rSCAN predicts that tetragonal BaTiO3 (biaxially strained by -2.4% in the (001) plane) has a computed smallest direct gap of 3.001 eV. Measurements on unstrained BaTiO3 (tetragonal, P4mm) find a smallest direct gap of 3.13 eV (single crystal, 298 K, from k^2 extrapolation, optical absorption edge).

r2SCAN0 predicts that wurtzite InN [No. 186] has a computed smallest direct gap of 1.590 eV. When it is measured, the band gap is 0.7 eV (approximate).

DFT-HSE06 predicts that a two-dimensional structure of BiSbSTe2 (under an in-plane biaxial strain of +0.5%) has a computed smallest direct gap of 1.431 eV.

GW (G₀W₀@PBE) predicts that LiAgTa2O6 [R3] has a computed smallest direct gap of 3.758 eV.